Computed values

At the hybrid DFT (HSE06) level, the (010) face of ScTeSe [Cmcm] (14.5-Å-thick slab) shows an E_vac − EF of 6.54 eV.
According to MACE-MPA-0 (machine-learned potential), Ge substituting for S in orthorhombic SiS2 [Ibam] (1 in 24) (remark: doubtful: it includes the strain energy of another functional's geometry) has an energy of substitution of 2.78 eV.
According to hybrid DFT (HSE06), a neutral hydrogen interstitial defect in BaYZn2Ge2 [P63/mmc] (36 atoms per supercell, pure elements as reference) (remark: doubtful: it includes the strain energy of another functional's geometry) has a formation energy of -0.77 eV.
According to DFT (PBEsol), the (10-11) face of ζ-V4C3 (10.0-Å-thick slab) has a γ_surf of 3.80 J/m^2.
According to optB88-vdW, a tin substitutional on silicon in Sc3MnAl3Si2 [P31m] (on 1 of 6 sublattice sites) (remark: not the ground state) has a DOS within ~0.4 eV of EF of 0.533 states/eV per atom, a DOS spin polarization near EF of -42.72 %, a total magnetic moment per cell of 4.186 Bohr magnetons and a largest atomic spin magnetic moment of 1.689 Bohr magnetons.
According to PET-OMat-S (machine-learned potential), Co2Pt2Ni3 [C2/m] has a G_Hill of 87.88 GPa, a VRH-averaged elastic modulus E of 225.8 GPa, a Hill-averaged Poisson ratio of 0.285, a polycrystalline longitudinal sound velocity of 4.706 km/s, a shear sound speed (polycrystalline) of 2.581 km/s and a Debye temperature (elastic) of 371.1 K.
According to PET-OMAD-S (machine-learned potential), Mg2La2Sb2N [I4/mmm] has a G_Hill of 21.05 GPa, a VRH-averaged elastic modulus E of 56.89 GPa, a C11 of 97.16 GPa, a C12 of 67.42 GPa, a C13 of 30.28 GPa and a C33 of 123.3 GPa.
According to DFT (r2SCAN), Ti2Mn3Te4 [Cm] (remark: doubtful: it includes the strain energy of another functional's geometry) has a ΔH_mix relative to Ti5Te4 (I4/m) and Mn5Te4 (I4/m) of -161.2 meV/atom.
At the AM05 level, a platinum substitutional on tungsten in α-tungsten trioxide [P4/ncc] (on 1 of 8 sublattice sites) shows a total magnetic moment per cell of 2 Bohr magnetons and a largest atomic spin magnetic moment of 0.631 Bohr magnetons.
At the DFT (r2SCAN) level, a neutral vacant selenium site (next to 2 Cd and 2 Hg) in Cd3HgSe2Te2 [Amm2] (supercell of 32 atoms) shows an average outward relaxation of the first-neighbor shell around the defect of -0.099 Å and a largest displacement magnitude among host-lattice atoms of 1.946 Å.
According to DFT (PBEsol), a silicon substitutional on gallium in Hf2GaC [R3m] (on 1 of 7 sublattice sites) (remark: doubtful) has an energy of substitution of -0.13 eV.
According to r²SCAN+SOC, W substituting for V (next to 4 Pt and 10 V) in V7Pt [I4/mmm] (1 in 28) has a DOS within ~0.4 eV of EF of 0.828 states/eV per atom.
At the DFT (r2SCAN) level, a cobalt substitutional on tin in NiAs-type IrSn (5.56% Co substitution) shows a DOS within ~0.4 eV of EF of 0.441 states/eV per atom, a DOS spin polarization near EF of -10.28 %, a total magnetic moment per cell of 2.969 Bohr magnetons and a largest atomic spin magnetic moment of 2.376 Bohr magnetons.
According to DFT (LDA), the (001) face of SrCu2In5 [C2/m] (4.0-Å-thick slab) has a γ_surf of 1.01 J/m^2.
According to EAM (force field), the (100) surface of MoCo3 [Pmmn] (6.0 Å film) has a γ_surf of 1.75 J/m^2.
At the DFT (PBEsol) level, Bi substituting for Nb (site 2 of 2) in Nb2TiSiC4 [P3m1] (1 in 8) shows an energy of substitution of 3.64 eV.